DFT results

We ran DFT (PBEsol) on Ca2Ir2InSn3(010) in Cm (4.3 Å film) and found that its density of states within about 0.2 eV of the Fermi level is 0.607 states/eV per atom.
When the (100) surface of Zr4TiIn3 in I4/mmm (10.8 Å film) is calculated with hybrid DFT (HSE06), the density of states within about 0.2 eV of the Fermi level is 0.695 states/eV per atom.
We ran HISS on Mn2AlSi(110) in P4/mmm (4.1 Å film) and found that its density of states within about 0.2 eV of the Fermi level is 0.264 states/eV per atom, its spin polarisation near the Fermi level is -15.12 % and its largest spin moment on one atom is 4.023 μB.
When TaNbPd in P4/nmm is calculated with r²SCAN+SOC, the density of states within about 0.2 eV of the Fermi level is 0.735 states/eV per atom.
We ran AM05 on a (110) slab of Zr2AsN (about 8 Å thick ({100} on the underlying cubic axes), with C for the outermost As) (remark: doubtful) and found that its density of states within about 0.2 eV of the Fermi level is 0.321 states/eV per atom.
We ran DFT (PBEsol) on Mo2Cr(0001) in P-3m1 (10.6 Å film) and found that its density of states within about 0.2 eV of the Fermi level is 0.760 states/eV per atom.
When MnAlSi(100) in P4/nmm (9.5 Å film) is calculated with DFT (PBEsol), the density of states within about 0.2 eV of the Fermi level is 0.560 states/eV per atom, the spin polarisation near the Fermi level is -14.24 % and the largest spin moment on one atom is 2.312 μB.
We ran DFT (r2SCAN) on the (110) surface of RhSn4 in Ccce (8.3 Å film) and found that its density of states within about 0.2 eV of the Fermi level is 0.487 states/eV per atom.
We ran hybrid DFT (HSE06) on the (001) surface of Cu2InSn in Pmmn (14.2 Å film) and found that its density of states within about 0.2 eV of the Fermi level is 0.304 states/eV per atom.
We ran rVV10 on a (001) film of CaRhSn2 (about 15 Å thick, with In for the outermost Sn) (remark: doubtful) and found that its density of states within about 0.2 eV of the Fermi level is 0.515 states/eV per atom.
When hafnium monoboride (HfB) in Cmcm is calculated with optB86b-vdW, the density of states within about 0.2 eV of the Fermi level is 0.540 states/eV per atom and the mean Fermi velocity is 4.193 10⁵ m/s.
When the (100) surface of YFe4As2 in P42/mnm (3.6 Å film) is calculated with MS-PBEl, the density of states within about 0.2 eV of the Fermi level is 0.573 states/eV per atom, the spin polarisation near the Fermi level is -0.07 % and the largest spin moment on one atom is 2.627 μB.